DFT results

[PBEsol] scheelite-type PrAsO4: maximum spin magnetic moment on a single atom = 1.889 Bohr magnetons
[r2SCAN+rVV10] SrMnF5 (space group C2/c) (remark: not the ground state): maximum spin magnetic moment on a single atom = 3.408 Bohr magnetons
[HSE03] VO2 (space group I4/m, No. 87): maximum spin magnetic moment on a single atom = 0.882 Bohr magnetons
[MS1] KNaLaNbO5 (space group P4/nmm, No. 129), Mo incorporated on the Nb sublattice, 1 of 4 replaced (remark: doubtful: differences from other cells or methods may come from unequal k-meshes, smearings or other settings): maximum spin magnetic moment on a single atom = 0.803 Bohr magnetons
[r2SCAN+rVV10] CaMn2SnO6 (space group R3, No. 146): maximum spin magnetic moment on a single atom = 4.068 Bohr magnetons
[r2SCAN] Fe5Al4Si(101) slab (space group P4/mmm, No. 123), 8.3 Å thin film: maximum spin magnetic moment on a single atom = 2.940 Bohr magnetons
[LDA+U] K2UO4 (space group I4/mmm, No. 139), vanadium incorporated on the U sublattice, x_V = 20% (remark: doubtful: this method may have relaxed the cell to another structure than the given one): maximum spin magnetic moment on a single atom = 0.162 Bohr magnetons
[TASK] AgInSiSe4 (space group I-4, No. 82), Hf incorporated on the In sublattice, 1 of 5 replaced: maximum spin magnetic moment on a single atom = 0.645 Bohr magnetons